a Ga dangling bond (backed by three As) near the interface of HfO2 on GaAs(110), 1.0 Å into the GaAs from interface 1, the upper (110) face of GaAs against HfO2, total charge +1, reaction: Ga-H + H on an anion → bare Ga + H2
functional: HSE06 + transition-state theory with a kT/h prefactor
remark: one path at one site in one model; the reactants have a lower arrangement; not checked against measurements
log10 of the zero-point-corrected forward rate per second (at 125 °C): 7.8
log10 of the zero-point-corrected forward rate per second (at 400 °C): 10.1

cobalt metal (space group P63/mmc, no. 194), tensile loading in the [0001] direction, uniaxial stress state
functional: DFT-PBEsol
volume change (at 1% tensile strain): 0.6 %
volume change (at 2.5% tensile strain): 1.5 %
volume change (at 5% tensile strain): 3.1 %
volume change (at 7.5% tensile strain): 4.7 %
volume change (at 10% tensile strain): 6.5 %

TiCpCl3 adsorbed on Al-terminated γ-TiAl(110) precovered with 6.6 H per nm², 1.37 nm² of surface per periodic cell
functional: r2SCAN+rVV10//rev-vdW-DF2
remark: the same calculation in rev-vdW-DF2 missed its lab check on clean surfaces; the energy of spin polarization is rev-vdW-DF2's; the layer rearranges into a lower form than its reference; the slab's lower magnetic state isn't used
adsorption energy (negative if bound): -1.85 eV

*CH3OH → *CH3O + *H on the Al/Ru-terminated RuAl(110) facet
functional: optB88-vdW//rev-vdW-DF2
remark: not checked against measurements
reaction energy (each species adsorbed separately): -0.99 eV